AuMg2N (space group R-3m, no. 166) was studied in r²SCAN, where its ΔH_f equals -0.7 eV per atom.
Within LDA, Sr2Hf3O8 (space group C2/m) (remark: doubtful: it includes the strain energy of another functional's geometry) is found to have a ΔH_f of -3.8 eV per atom.
Within MACE-MPA-0+D3(BJ) (machine-learned potential), Bi3SbO2S4 (space group Cm) (remark: without LO-TO splitting) is found to have a highest Γ-point phonon frequency of 504 1/cm.
Within PBEsol, PtCu3Mo4 (space group Fmm2, no. 42) is found to have an atomic volume of 14 Å³ per atom.
Within PBEsol+D3(BJ), Al2Zn2MgLa (space group P-3m1, no. 164) is found to have a ΔH_f of -0.3 eV per atom.
NbIn2CsTe4 (space group I-42m, no. 121) was studied in PBEsol, where its electron effective mass equals 0.71 m_e.
Fe2KIO6 (space group R3, no. 146) was studied in r²SCAN, where its net magnetization equals 0.0 μ_B/atom.
Sn3Pt4SiS4 (space group P1, no. 1) was studied in PBEsol, where its compression modulus equals 138 GPa.
Within HSE06, Sr2SbCl (space group R-3m) is found to have a ρ of 3.918 g/cm^3, a mean distance to the closest neighbouring atom of 3.255 Å, a lattice parameter a of 4.763 Å, a lattice constant c of 21.52 Å and a Sb-site bond length averaged over the 6 nearest neighbours of 3.227 Å.
Within r²SCAN, ordered Mg0.75Zn0.25S (space group R-3m, no. 166) (at the lattice parameters of Mg3ZnSe4) (remark: without LO-TO splitting) is found to have a highest Γ-point phonon frequency of 337 1/cm.
RuInCsH6 (space group P312, no. 149) was studied in r²SCAN, where its static dielectric constant equals 12.
SrBa2S3 (space group Immm, no. 71) was studied in MACE-MPA-0 (machine-learned potential), where its compression modulus equals 44 GPa.
AgAl3 (space group Cmcm) was studied in PBEsol (remark: without LO-TO splitting), where its highest Γ-point phonon frequency equals 308 1/cm.
Within r²SCAN, Rb4AuI2Cl (space group P2/m) (on the lattice of Cs4AuI2Cl) (remark: without LO-TO splitting) is found to have a highest Γ-point phonon frequency of 76 1/cm.
PtLi2Cs2O4 (space group C2/m, no. 12) was studied in r²SCAN+D3(BJ)-ATM, where its electron effective mass equals 1.75 m_e.
Within PBEsol, NbTaAu6S8 (space group P-4m2, no. 115) is found to have a compression modulus of 42 GPa.